First-principles data

We ran r2SCAN with a full core hole on an O atom (neighbours Ga at 1.83 Å (which has 4 O), Ga at 1.93 Å (5 O), Ga at 1.94 Å (5 O)) in amorphous ternary oxide containing gallium and zinc in a mole ratio of 5 to 1 (quenched sample no. 8, free of defects, convolved with a 1 eV broadening function, energies calibrated on the observed peak of ZnO) (remark: such values missed their lab check; a learned potential made the glass) and found that its O K-edge XANES onset energy at σ = 0.25 Mb is 532.73 eV, its normalized first moment of the O K-edge XAS spectrum over 528–548 eV is 539.25 eV, its position of the 1st of 2 absorption peaks at the O K edge is 534.5 eV and its O K-edge absorption peak energy (2nd of 2 peaks) is 540.9 eV.
When zirconium-site scandium neighboring zirconium-site germanium (Sc_Zr–Ge_Zr) in monoclinic ZrO2 (charge -1, atom: Sc with 7 O at 2.03 to 2.67 Å, part of the defect) is calculated with r2SCAN ΔSCF (remark: such values missed their lab check, which had only other elements), the ΔE_B(Sc 2p) relative to Sc_Zr (q = -1) is 0.00 eV, the initial-state component of the Sc 2p XPS chemical shift, referenced to scandium substituting for zirconium in the -1 charge state is 0.02 eV and the final-state relaxation contribution to the Sc 2p BE shift (reference: Sc on the Zr sublattice at charge -1) is -0.02 eV.
We ran r2SCAN on Be on Al's site next to a vacancy of N in wurtzite AlN in P63mc (charge 0, atom: Be with 3 N at 1.71 Å, part of the defect) (remark: the vacancy's electrons may be shared out unevenly) and found that its Be Bader charge q (ground state) is 1.68 e.
When the reaction O(surface) + H2S(g) → S(surface) + H2O(g) on initially clean monoclinic WO3(001) with 2.8 O atoms per nm² replaced by S (lateral cell area of 1.08 nm²) is calculated with r2SCAN+rVV10 (remark: not checked against measurements), the integral reaction energy at this coverage, averaged from zero coverage is 0.12 eV and the average reaction energy from 1.8 per nm² to this coverage is 0.12 eV.
When vacancy-assisted platinum migration in TiSi in Pnma (substituting for Si, with an Si vacancy partner, cell setting b < c < a) is calculated with optB86b-vdW on r2SCAN geometries (remark: the same calculation in r2SCAN missed its lab check; an upper bound), the activation energy of diffusion at a fixed vacancy concentration is 2.71 eV.
We ran r2SCAN on Ag replacing Cu at the (211) twin in θ CuAl2 (on the Cu site under the strongest compression, 1 solute/0.74 nm²) (remark: not checked against measurements) and found that its energy change on moving the solute from a substitutional site in bulk CuAl2 to the segregation site is -0.01 eV.
When a surface In atom (bonded to 5 O, and to Cl of the adsorbate; 0.8 Å below the adsorbate-free surface's top heavy atom) beside reacted ZrCl4 (split into Cl3Zr (on In and O) and Cl (on In)) on C-type (bixbyite) In2O3(111) without adsorbates (adsorbate coverage of 0.56 per nm²) is calculated with r2SCAN ΔSCF on r2SCAN+rVV10 geometries (remark: its lab check passed, but had no case like this; other products may be lower), the indium 3d5/2 core-electron binding energy shift (ΔCEBE) from the same level in the substrate is -0.08 eV, the In 3d5/2 initial-state shift vs. the substrate line is -0.18 eV and the final-state term of ΔE_B(In 3d5/2) relative to the substrate peak is 0.10 eV.
We ran r2SCAN on r2SCAN+rVV10 geometries on reacted SF4 (split into S (on W) and 4 × F (on W)) on bare W(110) slab (adsorbate coverage of 0.88 per nm²) (remark: other products may be lower) and found that its electron work function (EWF) with adsorbate is 4.97 eV.
We ran r2SCAN on an In atom (bonded to 6 O; 3.88 Å from the defect) at interstitial H (charge +1; as a hydroxyl; nearest metals In at 2.6 Å, In at 2.8 Å, In at 2.9 Å, In at 2.9 Å and In at 3.1 Å) in amorphous ternary oxide containing indium and zinc in a mole ratio of 5 to 1 (remark: such values missed their lab check, which had only other elements; a learned potential made the glass) and found that its QCC C_Q for In-115 is 112 MHz and its EFG asymmetry parameter η is 0.86.
When the step NH3* → NH2* + H* on DMPD-precovered Ru(10-15) (1.2 DMPD/nm²) (1.69 nm² cell, dmpd: 2,4-dimethylpentadienyl) is calculated with rev-vdW-DF2 (remark: not checked against measurements), the reaction energy with each species adsorbed separately is -0.51 eV.
When Ca on Hf's site next to Zr on Hf's site in monoclinic HfO2 in P21/c (charge -1, spin 1/2, about C1 symmetry, nucleus: Hf with 7 O at 2.03 to 2.27 Å, 3.99 Å from the atom with the most spin) is calculated with HSE06 (remark: this charge is never the stable one; the isotropic part lacks core polarization), the isotropic hyperfine coupling constant of ¹⁷⁷Hf is 8.28 MHz and the ¹⁷⁷Hf anisotropic hyperfine parameter b (A∥ = a + 2b) is 3.38 MHz.
We ran ωB97M-V/SMD//B3LYP-D4 on the intermediate in the aqueous cleavage of the Si-O bond of Si(OH)2-O in the ring Si(OH)2O(SiH2O) (a cluster model of strained SiO2) by HF with H3PO4 (3 further explicit waters, etchant at 1 mol/L, its parts already together, associative path; at this point: adduct) and found that its WBI(Si–O_leaving) is 0.41, its IAO atomic charge at the Si centre is 1.91 e, its IAO-derived partial atomic charge on the O being displaced is -1.01 e and its WBI of the newly formed Si–F bond is 0.54.
We ran r2SCAN+rVV10 on a shorted capacitor of wurtzite Al0.67Sc0.33N (0001) between Mo(110) electrodes (8 cation planes thick, ordered alloy with zigzag chains of the rarer cation, bcc Mo strained to fit the film, single domain, with In in place of all the outermost cations at its top interface, polarized away from the top interface, planes counted from the interface that the polarization points away from) (remark: not checked against measurements; an interface reacted) and found that its DOS(E_F) of cation plane 1 is 0.16 per eV per cation, its DOS(E_F) of cation plane 2 is 0.0092 per eV per cation, its DOS(E_F) of cation plane 3 is 0.0028 per eV per cation, its DOS(E_F) of cation plane 4 is 0.00034 per eV per cation, its DOS(E_F) of cation plane 5 is 0.00034 per eV per cation and its DOS(E_F) of cation plane 6 is 0.0016 per eV per cation.
When vacancy-assisted nickel migration in VN in P-6m2 (replacing nitrogen, with a nitrogen-site vacancy as its partner) is calculated with optB86b-vdW on r2SCAN geometries (remark: not checked against measurements; a lower path may be missing; activation energies built on it missed their lab check), the E_m in the (001) plane is 2.97 eV and the maximum saddle-point energy of the dopant-moving jumps, with the lowest dopant–vacancy pair as zero is 2.97 eV.
When a two-Si-backed N dangling-bond trap near Si3N4 on polar-face Al0.25Ga0.75N (4.8 Å into the amorphous Si3N4 from interface 2, the N face, (000-1), of Al0.25Ga0.75N against Si3N4, total charge 0, reaction: N-H + H′2 → N-H′ + HH′) is calculated with r2SCAN (remark: one path at one site in one model; more than one step, with one saddle converged; HSE06 and r2SCAN have different tops; not checked against measurements), the saddle-point energy measured from the neutral passivated site and a gas-phase H2 molecule at infinite separation is 2.27 eV.
When the aqueous oxidation of the Si-Ge bond of Si(OH)2F-GeH3 (a cluster model of SiGe) by H2O2 (3 further explicit waters, etchant at 1 mol/L, multistep oxidation) is calculated with ωB97M-V/SMD//B3LYP-D4 (remark: this method missed its lab check; in ωB97M-V/SMD it lies below a neighboring minimum, so is no barrier from that side), the ΔG at 25 °C from the separated reactants to the first transition state (Si–O bond formation with hydrogen transfer) is 46.4 kJ/mol.
When a shorted Hf0.5Zr0.5O2-based FeCAP (Pca21 phase, (111) orientation) with Pt(111) electrodes (film thickness 8 cation planes, chemically ordered alloy, face-centered cubic platinum strained in-plane to match the film, atomically sharp interfaces, single-domain state, P measured from cubic fluorite) is calculated with r2SCAN+rVV10 (remark: not checked against measurements; an electrode reconstructed), the zero-field P_z of the mid-film structure (cubic fluorite reference) is 31.8 μC/cm2, the dielectric displacement at the film centre is 31.8 μC/cm2 and the mid-film ε_⊥ (vs. bulk clamped to the film's in-plane lattice) is 0.0 %.
We ran HSE06 ΔSCF on r2SCAN+rVV10 geometries on a surface O atom (bonded to H and 2 La, and to Zr of the adsorbate; level with the adsorbate-free surface's top heavy atom) beside the adsorbed product of the step O-H* + O-Zr(NEtMe)3* → (O)2Zr(NEtMe)2* + HNEtMe (earlier: Zr(NEtMe)4 binds at O-H and loses NEtMe as HNEtMe) on hexagonal La2O3(0001) hydroxylated to 10.0 OH groups/nm² (adsorbate coverage of 0.83 per nm²) (remark: its lab check passed, but had no case like this; one of several forms of this termination; the surface is metastable, as it has a lower form; the substrate's O line converged slowly; the product may have lower forms; a little less sure, as it converged slowly) and found that its oxygen 1s core-electron binding energy shift (ΔCEBE) from the same level in the substrate is 2.78 eV.
We ran rev-vdW-DF2 on the reaction Ti(CH3)2Cp2* → Ti(cyclo[CCHCHCHCH])(CH3)2(Cp)* + H* on Si-terminated C54-TiSi2(111) precovered with 7.7 CH3 per nm² (simulation cell of 1.82 nm² in the surface plane) (remark: this method missed its lab check on clean surfaces' barriers; the surface itself rearranges) and found that its transition-state energy relative to the adsorbed reactant is 2.70 eV and its transition-state energy relative to the gas-phase reactant is 2.13 eV.
We ran r2SCAN molecular dynamics on the recoil ejection of Cl from the surface of Si(110), with one H on each top Si atom, then modified (added HCl: 1.6 per nm²) (kick along the outward normal to the Cl atom, which has 1 Cl-Si bond to the surface and is outermost, 1.25 nm² cell at 0 K, one trajectory after a recoil of 4.276 eV, the departing fragment being the kicked atoms with any ligands that hung on them, less any that have broken away) and found that its normal-component kinetic energy of the leaving fragment at 10.64 fs is 3.71 eV, its normal-component kinetic energy of the leaving fragment at 23.34 fs is 2.53 eV, its normal-component kinetic energy of the leaving fragment at 38.74 fs is 1.29 eV, its normal-component kinetic energy of the leaving fragment at 69.54 fs is 0.15 eV, its normal-component kinetic energy of the leaving fragment at 98.14 fs is 0.79 eV and its normal-component kinetic energy of the leaving fragment at 159.74 fs is 0.47 eV.
When one Ne atom in non-crystalline Ga2O3 (lowest-energy interstitial site of one cell, centre 2.41 Å from the nearest pristine host atom, shortest contact with the host Ne···O 2.54 Å, static configuration) is calculated with r2SCAN+rVV10 (remark: a learned potential made the glass), the highest harmonic frequency of the guest (host atoms fixed) is 200 cm⁻¹, the 2nd largest harmonic wavenumber of the guest species with the host immobilized is 150 cm⁻¹ and the ω_harm of the guest (3rd highest mode, fixed host) is 130 cm⁻¹.
We ran r2SCAN+rVV10 on Bi_1 on clean ZrN(100) (remark: the program warned about an electronic state) and found that its shortest distance to an N atom at the most stable adsorption site is 2.29 Å, its adatom z coordinate at its ground-state site, with the clean surface's topmost atom at z = 0 is 2.13 Å, its Bader charge at the most stable site is -0.49 e and its absolute Hirshfeld spin moment of the adatom at its most stable site is 0.00 μB.
We ran r2SCAN ΔSCF on r2SCAN+rVV10 geometries on an O atom (bonded to C, and to Ti of the surface; one of 2 alike) of intact adsorbed W(CO)6 on clean anatase-TiO2(101) slab (adsorbate coverage of 0.86 per nm²) (remark: its lab check passed, but had no case like this) and found that its O 1s binding energy (referenced to the vacuum level of the adsorbate-free surface, calibrated to one measured line) is 539.42 eV, its oxygen 1s core-electron binding energy shift (ΔCEBE) from the same level in the substrate is 3.84 eV, its O 1s initial-state shift vs. the substrate line is 2.71 eV and its final-state term of ΔE_B(O 1s) relative to the substrate peak is 1.13 eV.
We ran r2SCAN ΔSCF on HSE06 geometries on an O atom (bonded to 2 Al at 1.82 to 1.84 Å and 1 Ga at 1.91 Å; 3.7 Å from the defect's centre; 0.9 Å into the amorphous Al2O3 from the interface at the Ga face (0001) of Al0.25Ga0.75N) at interstitial H (charge +1; 0.7 Å into the amorphous Al2O3 from the interface at the Ga face (0001) of Al0.25Ga0.75N) in a stack of Al2O3 layer on the (0001) surface of Al0.25Ga0.75N (remark: atoms' shifts narrowly missed their lab check; one small model of the interface; the glass has partly ordered; a bond of the stack has broken) and found that its O 1s BE shift (reference: mean peak position inside the amorphous Al2O3, defect absent) is 0.45 eV.
When an O atom (bonded to 1 In and 2 Ga; 2.90 Å from the defect) at an O vacancy (charge 0; the missing O was bonded to 2 In, 1 Ga and 1 Zn; nearest metals In at 1.7 Å, Ga at 1.8 Å, In at 2.7 Å, Zn at 2.7 Å and Ga at 3.6 Å) in amorphous In-Ga-Zn oxide (In:Ga:Zn = 3:1:2) is calculated with r2SCAN (remark: such values missed their lab check; a learned potential made the glass), the electric quadrupole coupling constant C_Q of the O-17 nucleus is 5.29 MHz and the EFG asymmetry parameter η is 0.88.
When adsorbed Al(CH3)F on Al/Ru-terminated RuAl(110) is calculated with RPBE//rev-vdW-DF2 (remark: the same calculation in rev-vdW-DF2 missed its lab check; some starts fell apart, so it may be short-lived), the formation energy referenced to solid Al and gas-phase CH4, HF and H2 is -1.59 eV.
We ran RPBE//r2SCAN+rVV10 on the etch step (*Ge)3GeBr + Br(g) → (*Ge)2GeBr2 + *Ge• (Br• breaking the Ge-Ge back bond) on mono-H-terminated Ge(111), one H per top-layer Ge (lateral cell area of 1.25 nm²) (remark: r2SCAN+rVV10 missed its lab check on barriers; a barrierless path may exist; its electronic state is in doubt; semilocal DFT tends to lower or remove radicals' barriers; the products lie above the transition state; the saddle covers only part of the step; the saddle may be that of another motion) and found that its activation barrier relative to the initial state is 0.16 eV and its overall activation energy, taken as the largest climb from any state to a later one is 0.46 eV.
We ran LDA on h-BN-like bulk Al0.75Sc0.25N (layers kept flat) with 2.08% cation-site Ca and 2.08% anion-site O substitution (fully relaxed Al35Sc12CaN47O supercell, one special quasi-random structure) (remark: not checked against measurements) and found that its energy above the wurtzite phase is 74.3 meV per formula unit.
We ran HSE06 on oxygen-site arsenic (As_O) in rutile SnO2 (charge state +3, As relaxed off-center, resembling an interstitial–vacancy pair) and found that its distance r(As–O) to the 2 nearest O atoms adjacent to As or to its site before relaxation is 1.82 Å, its k_stretch(As–O) for the 2 nearest O neighbouring As or its starting site is 15.0 eV/Å², its d(As–Sn) for the nearest Sn atom among the neighbours of As and of its original site is 2.46 Å, its k_stretch(As–Sn) for the Sn closest to As among those adjacent to it or to its initial site is 15.2 eV/Å², its distance r(As–Sn) for the 2nd to 3rd nearest of the Sn atoms adjacent to As or to its site before relaxation is 3.10 Å and its As–Sn stretching force constant for the 2nd to 3rd nearest Sn atoms among the neighbors of As and of its initial site is 2.0 eV/Å².
When SiH2I2(ad) → SiH2I(ad) + I(ad) on Co/Si-terminated CoSi(100) precovered with CH2CHCH2 at 3.4 × 10¹⁴ cm⁻² (simulation cell of 1.17 nm² in the surface plane) is calculated with harmonic transition-state theory on r2SCAN+rVV10//rev-vdW-DF2 (remark: the same calculation in rev-vdW-DF2 missed its lab check on clean surfaces' barriers; the layer rearranges into a higher form than its reference, and a lower one may exist; it may split as it lands; the barrier may be too high, as the path starts above the reactants' lowest state; the slab's lower magnetic state isn't used), the log10(k_1/s⁻¹), forward step, T = 200 °C is 4.8, the log10(k_1/s⁻¹), forward step, T = 300 °C is 6.2 and the log10(k_1/s⁻¹), forward step, T = 400 °C is 7.1.
When an O atom (neighbours Ga at 1.88 Å (which has 4 O), Ga at 2.01 Å (5 O), In at 2.16 Å (5 O), In at 2.45 Å (5 O); 1.63 Å from the defect) at an O vacancy (charge +2; the missing O was bonded to 2 In and 1 Ga; nearest metals In at 2.1 Å, Ga at 2.2 Å, In at 2.5 Å, In at 2.9 Å and In at 3.1 Å) in amorphous In-Ga oxide (In:Ga = 1:2) is calculated with r2SCAN ΔSCF (remark: not checked against measurements; a learned potential made the glass; includes a lasting rearrangement of the glass; without the cell's charged background, about 0.2 eV higher per unit of positive charge), the XPS chemical shift ΔE_b of the O 1s level relative to its mean in the defect-free film is 0.52 eV.
We ran HSE06 on aluminum-site ruthenium (Ru_Al) in ordered Sc0.125Al0.875N in Cm (ordered alloy, Wyckoff position 2a, coordinated by 4 N at an average distance of 1.91 Å) (remark: less sure for a partly filled d or f shell; a charge may not be stable; the host's gap may be too narrow) and found that its (2−/3−) defect level below the bottom of the conduction band is 0.03 eV.